Simulation summary

Q: What does r2SCAN + Landauer transport give for substitutional Ti (Ni site) at the (111) twin boundary of NiSi in the MnP structure (solute concentration per unit boundary area: 2.63 nm⁻²) (remark: this method missed its lab check on pure metals' clean boundaries; may not be converged)?
A: The specific resistance added to the clean boundary's is 0.79 fΩ m², the specific resistance is 2.35 fΩ m², the mean electron reflection probability is 58.9 % and the Landauer conductance per area is 0.2513 ×10¹⁵ S/m².

Task: estimate the DD-r2SCAN result for Hf on Al's site in wurtzite AlN [P63mc] (net spin 1 μB at charge 0 and 2 μB at charge -1) (remark: the spin is unsure; such values missed their lab check).
Answer: emission width at 0 K (hole capture at charge -1) 0.52 eV

Q: What does r2SCAN+rVV10 give for the reaction S-H* + SiH3(NiPr2) → S-SiH3* + HNiPr2 (first ligand exchange) on SH/H-terminated Ge(100)-(2×1), one of each per dimer, with all SH groups on the same side of the dimer row (in-plane supercell area 1.28 nm²)?
A: The length of the new Si-S bond in the product is 2.13 Å.

Q: What does HSE06 (relaxed in HSE06) give for fluorine substituting for oxygen in amorphous indium zinc oxide with In:Zn = 1:2 (O site originally coordinated by four In atoms at 2.11, 2.13, 2.26 and 2.32 Å) (remark: a learned potential made the glass; not checked against measurements; one site in one model; may include the glass's own relaxation; includes a lasting rearrangement of the glass)?
A: The Fermi level, counted upwards from the conduction band minimum, at which the ion takes two electrons and parts into a neutral O vacancy and a distant ion (charge +1) is 0.44 eV.